Compound	Symmetry	Functional	Remark	Energy of formation [eV per atom]	experiment
Y2Sc2AlN5	R3m	LDA	doubtful: it includes the strain energy of another functional's geometry	-2.18	-
Sr2InTaO6	Fm-3m	SevenNet-0+D3(BJ) (machine-learned potential)	-	-2.77	-
ditantalum pentoxide	I4/mmm	PBE	-	-2.69	Ta2O5 (phase not stated): formation enthalpy = -2047 kJ/mol (298 K)
orthorhombic zinc tin nitride	Pna2_1	SevenNet-0 (machine-learned potential)	-	-0.01	-
Zr3Ge3N8	R3	PET-OMat-S (machine-learned potential)	-	-0.67	-
YAlGe	Cmcm	LDA	-	-0.74	-
MgY2GeO6	P4/mmm	PBEsol	-	-2.72	-
NaBaCeNbO6	F-43m	PBEsol	-	-2.86	-
Pb2Si2CGe3	Pm	PBEsol	-	0.42	-
KLaTiBiO6	F-43m	PBE	doubtful: it includes the strain energy of another functional's geometry	-2.07	-
Sm4V4Pd8C	P4/mmm	PBE	-	-0.20	-
FeCoNi2	C2/m	SevenNet-l3i5 (machine-learned potential)	-	-0.05	-